Simulation summary

## O(2×2)/Ru(0001) surface with hcp-site O at 1/4 ML coverage, Ta atom (bonded to 5 F, and to O of the surface) of intact adsorbed TaF5, surface concentration Γ = 0.99 nm⁻²
r2SCAN+rVV10 results
shortest bond length Ta-F: 1.85 Å
longest bond length Ta-F: 2.01 Å
bond length Ta-O (to the surface): 2.09 Å
height above the adsorbate-free surface's top heavy atom: 2.0 Å

## Si(100)-(2×1), with one H on each dimer atom, Ta atom (bonded to 5 F and H) of intact adsorbed TaF5, coverage 0.85 per nm²
r2SCAN+rVV10 results
shortest bond length Ta-F: 1.84 Å
longest bond length Ta-F: 1.89 Å
bond length Ta-H: 2.10 Å
height above the adsorbate-free surface's top heavy atom: 2.6 Å